First-principles data

With DFT-HSE06, we obtain for a C vacancy near the interface of SiO2 on 4H-SiC(11-20) (0.8 Å into the 4H-SiC from interface 2, at a site bonded to 1 O + 3 Si) (remark: one site in one model; a metastable level; the defect moves or rebonds away from this site; this method missed its lab check; includes rebonding) an optical charge-transition level from charge +1 to +2, relative to the 4H-SiC VBM of 0.23 eV, an energy gained by relaxing the defect in charge state +2 from the geometry of charge state +1 of 2.15 eV and a 1D configuration coordinate offset ΔQ, charge states +2/+1 of 5.8 amu^½ Å.

With DFT-HSE06, we obtain for an O vacancy near the (0001)-oriented 4H-SiC/Al2O3 interface (2.2 Å deep in a-Al2O3 on C-face 4H-SiC (000-1), interface 2, 3 Al neighbours) (remark: one site in one model; a metastable level; includes a wider rearrangement of the stack; this method missed its lab check; includes rebonding) an optical charge-transition level from charge +1 to 0, relative to the 4H-SiC VBM of 3.08 eV, an energy gained by relaxing the defect in charge state 0 from the geometry of charge state +1 of 1.35 eV, an optical charge-transition level from charge 0 to +1, relative to the 4H-SiC VBM of 0.56 eV, an energy gained by relaxing the defect in charge state +1 from the geometry of charge state 0 of 1.17 eV and a 1D configuration coordinate offset ΔQ, charge states +1/0 of 9.5 amu^½ Å.